First-principles data

## wurtzite AlN doped with 33.3% Er on the cation sites, stress-free, one quasi-random Al32Er16N48 cell
DFT-LDA results
remark: the same calculation in r2SCAN+rVV10 missed its lab check
piezoelectric coupling coefficient k_t^2: 16.5 %

## wurtzite ZnO alloyed with Li and Ga at 4.17% and 4.17% of the cation sites, respectively, stress-free, one quasi-random Zn44Li2Ga2O48 cell
r2SCAN+rVV10 results
remark: not checked against measurements
piezoelectric coupling coefficient k_t^2: 8.9 %

## wurtzite Al0.75Sc0.25N with La on 2.08% of the cation sites, stress-free, one quasi-random Al35Sc12LaN48 cell
DFT-LDA results
remark: the same calculation in r2SCAN+rVV10 missed its lab check
piezoelectric coupling coefficient k_t^2: 18.2 %

## wurtzite AlN with Ti on 4.17% of the cation sites and C on 4.17% of the anion sites, stress-free, one quasi-random Al46Ti2C2N46 cell
GGA-PBEsol results
remark: the same calculation in r2SCAN+rVV10 missed its lab check
piezoelectric coupling coefficient k_t^2: 7.9 %

## wurtzite GaN alloyed with Li and Nb at 16.7% and 16.7% of the cation sites, respectively, stress-free, one quasi-random Ga32Li8Nb8N48 cell
r2SCAN+rVV10 results
remark: not checked against measurements; the gap is narrow, which makes responses unsure
piezoelectric coupling coefficient k_t^2: 3.9 %

## wurtzite AlN alloyed with Be and Sn at 12.5% and 12.5% of the cation sites, respectively, stress-free, one quasi-random Al36Be6Sn6N48 cell
r2SCAN meta-GGA results
remark: the same calculation in r2SCAN+rVV10 missed its lab check
piezoelectric coupling coefficient k_t^2: 6.4 %

## wurtzite Al0.75Sc0.25N with Zr on 6.25% of the cation sites and compensating vacancies on 2.08% of the cation sites, (0001) film at -2% biaxial strain, one quasi-random Al32Sc12Zr3N48 cell
GGA-PBEsol results
remark: the same calculation in r2SCAN+rVV10 missed its lab check
piezoelectric coupling coefficient k_t^2: 16.6 %

## wurtzite AlN with Ga on 16.7% of the cation sites and La on 16.7% of the cation sites, stress-free, one quasi-random Al32Ga8La8N48 cell
GGA-PBEsol results
remark: the same calculation in r2SCAN+rVV10 missed its lab check
piezoelectric coupling coefficient k_t^2: 4.0 %

## wurtzite AlN with Mg on 8.33% of the cation sites and Ti on 8.33% of the cation sites, (0001) film at +3% biaxial strain, one quasi-random Al40Mg4Ti4N48 cell
GGA-PBEsol results
remark: the same calculation in r2SCAN+rVV10 missed its lab check
piezoelectric coupling coefficient k_t^2: 26.9 %

## wurtzite Al0.67Sc0.33N with 12.5% Be on the cation sublattice compensated by V_N on 4.17% of N sites, stress-free, one quasi-random Al26Sc16Be6N46 cell
HSE06 hybrid DFT results
remark: the same calculation in r2SCAN+rVV10 missed its lab check
piezoelectric coupling coefficient k_t^2: 25.7 %

## wurtzite Al0.75Sc0.25N doped with 8.33% Ga on the cation sites, (0001) film at -1% biaxial strain, one quasi-random Al32Sc12Ga4N48 cell
GGA-PBEsol results
remark: the same calculation in r2SCAN+rVV10 missed its lab check
piezoelectric coupling coefficient k_t^2: 11.4 %

## wurtzite AlN alloyed with Zn and Ti at 16.7% and 16.7% of the cation sites, respectively, (0001) film at -2% biaxial strain, one quasi-random Al32Zn8Ti8N48 cell
DFT-LDA results
remark: the same calculation in r2SCAN+rVV10 missed its lab check
piezoelectric coupling coefficient k_t^2: 4.0 %

## wurtzite Ga0.75Sc0.25N doped with 4.17% Y on the cation sites, stress-free, one quasi-random Ga34Sc12Y2N48 cell
r2SCAN+rVV10 results
remark: not checked against measurements
piezoelectric coupling coefficient k_t^2: 9.3 %

## wurtzite ZnO with Li on 8.33% of the cation sites and B on 8.33% of the cation sites, stress-free, one quasi-random Zn40Li4B4O48 cell
r2SCAN+rVV10 results
remark: not checked against measurements
piezoelectric coupling coefficient k_t^2: 11.9 %

## wurtzite ZnO with Li on 8.33% of the cation sites and Ga on 8.33% of the cation sites, stress-free, one quasi-random Zn40Li4Ga4O48 cell
r2SCAN+rVV10 results
remark: not checked against measurements
piezoelectric coupling coefficient k_t^2: 9.5 %

## wurtzite GaN with Sc on 41.7% of the cation sites, (0001) film at -1% biaxial strain, one quasi-random Ga28Sc20N48 cell
r2SCAN meta-GGA results
remark: not checked against measurements
piezoelectric coupling coefficient k_t^2: 7.5 %

## wurtzite AlN doped with 33.3% Nd on the cation sites, stress-free, one quasi-random Al32Nd16N48 cell
HSE06 hybrid DFT results
remark: the same calculation in r2SCAN+rVV10 missed its lab check
piezoelectric coupling coefficient k_t^2: 6.6 %

## wurtzite AlN alloyed with Mg and Ti at 25% and 25% of the cation sites, respectively, stress-free, one quasi-random Al24Mg12Ti12N48 cell
GGA-PBEsol results
remark: the same calculation in r2SCAN+rVV10 missed its lab check
piezoelectric coupling coefficient k_t^2: 17.7 %

## wurtzite Al0.83Sc0.17N doped with 8.33% In on the cation sites, stress-free, one quasi-random Al36Sc8In4N48 cell
GGA-PBEsol results
remark: the same calculation in r2SCAN+rVV10 missed its lab check
piezoelectric coupling coefficient k_t^2: 11.6 %

## wurtzite AlN alloyed with Mg and Zr at 8.33% and 8.33% of the cation sites, respectively, (0001) film at +3% biaxial strain, one quasi-random Al40Mg4Zr4N48 cell
GGA-PBEsol results
remark: the same calculation in r2SCAN+rVV10 missed its lab check
piezoelectric coupling coefficient k_t^2: 28.1 %

## wurtzite GaN alloyed with Zn and Zr at 16.7% and 16.7% of the cation sites, respectively, stress-free, one quasi-random Ga32Zn8Zr8N48 cell
r2SCAN meta-GGA results
remark: not checked against measurements
piezoelectric coupling coefficient k_t^2: 7.2 %

## wurtzite AlN doped with 25% Sc on the cation sites, stress-free, one quasi-random Al36Sc12N48 cell
GGA-PBEsol results
remark: the same calculation in r2SCAN+rVV10 missed its lab check
piezoelectric coupling coefficient k_t^2: 18.0 %

## cation-deficient wurtzite Al0.67Sc0.33N with 2.08% of cation sites vacant to compensate O on 6.25% of anion sites, stress-free, one quasi-random Al31Sc16N45O3 cell
r2SCAN meta-GGA results
remark: the same calculation in r2SCAN+rVV10 missed its lab check
piezoelectric coupling coefficient k_t^2: 18.2 %

## wurtzite AlN alloyed with Ca and Sn at 8.33% and 8.33% of the cation sites, respectively, stress-free, one quasi-random Al40Ca4Sn4N48 cell
r2SCAN meta-GGA results
remark: the same calculation in r2SCAN+rVV10 missed its lab check
piezoelectric coupling coefficient k_t^2: 6.9 %

## wurtzite AlN doped with 41.7% Y on the cation sites, stress-free, one quasi-random Al28Y20N48 cell
r2SCAN meta-GGA results
remark: the same calculation in r2SCAN+rVV10 missed its lab check
piezoelectric coupling coefficient k_t^2: 16.7 %

## wurtzite AlN:Hf with 6.25% cation-site substitution and 2.08% of cation sites vacant for charge compensation, (0001) film at +3% biaxial strain, one quasi-random Al44Hf3N48 cell
DFT-LDA results
remark: the same calculation in r2SCAN+rVV10 missed its lab check
piezoelectric coupling coefficient k_t^2: 27.4 %

## wurtzite Al0.67Sc0.33N with Si on 8.33% of the cation sites and C on 8.33% of the anion sites, stress-free, one quasi-random Al28Sc16Si4C4N44 cell
r2SCAN meta-GGA results
remark: the same calculation in r2SCAN+rVV10 missed its lab check
piezoelectric coupling coefficient k_t^2: 20.8 %

## wurtzite-type ZnS, stress-free
r2SCAN+rVV10 results
remark: not checked against measurements
piezoelectric coupling coefficient k_t^2: 0.4 %

## wurtzite ZnO alloyed with Li and Sc at 16.7% and 16.7% of the cation sites, respectively, stress-free, one quasi-random Zn32Li8Sc8O48 cell
r2SCAN meta-GGA results
remark: not checked against measurements
piezoelectric coupling coefficient k_t^2: 25.8 %

## wurtzite GaN alloyed with Li and Hf at 4.17% and 8.33% of the cation sites, respectively, stress-free, one quasi-random Ga42Hf4Li2N48 cell
HSE06 hybrid DFT results
remark: not checked against measurements
piezoelectric coupling coefficient k_t^2: 3.0 %

## wurtzite Al0.75Sc0.25N doped with 16.7% La on the cation sites, (0001) film at -3% biaxial strain, one quasi-random Al28Sc12La8N48 cell
r2SCAN+rVV10 results
remark: this method missed its lab check
piezoelectric coupling coefficient k_t^2: 3.7 %

## wurtzite GaN doped with 8.33% La on the cation sites, (0001) film at -1% biaxial strain, one quasi-random Ga44La4N48 cell
GGA-PBEsol results
remark: not checked against measurements
piezoelectric coupling coefficient k_t^2: 1.6 %